Calculated properties

Q: What does r²SCAN+rVV10 give for the point defect Lu_La in hexagonal La3MnAlS7 (P63) (1/6 substitution) (remark: not the ground state; doubtful: it includes the strain energy of another functional's geometry)?
A: The substitution energy is 0.95 eV.

Task: estimate the MACE-MPA-0+D3(BJ) (machine-learned potential) result for the point defect Pb_Al in beta-silver aluminum oxide (1/8 substitution).
Answer: substitution energy 6.29 eV

Task: estimate the PET-MAD-S 1.6 (machine-learned potential) result for the point defect Pd_Rh in cubic ZrRh3B (Pm-3m) (1/24 substitution).
Answer: substitution energy 0.58 eV

Q: What does r²SCAN+SOC give for the point defect Ga_Cu in stannite Cu2ZnGeTe4 (1/8 substitution) (remark: doubtful: it includes the strain energy of another functional's geometry)?
A: The substitution energy is 0.54 eV.

Q: What does HSE06 give for the point defect Au_Pd in monoclinic Cs2PdSb2 (C2/c) (1/6 substitution) (remark: doubtful: it includes the strain energy of another functional's geometry)?
A: The substitution energy is 1.12 eV.

Task: estimate the HSE06 result for the point defect Ga_Mo in cubic Mo3Ir (Pm-3n) (1/24 substitution) (remark: doubtful: the cells may differ in a second way, such as a distortion that only some of them made, so their differences needn't come from the stated change).
Answer: substitution energy -0.64 eV

Q: What does r2SCAN give for the point defect Zr_W in tetragonal tungsten digermanide (I4/mmm) (1/9 substitution)?
A: The substitution energy is -1.38 eV.

Q: What does PBEsol give for the point defect S_O (site 2 of 4) in triclinic InCuGa2O4 (P-1) (1/16 substitution) (remark: doubtful: it relaxed to a cell whose proportions differ from the given one's by over 8%)?
A: The substitution energy is 2.10 eV.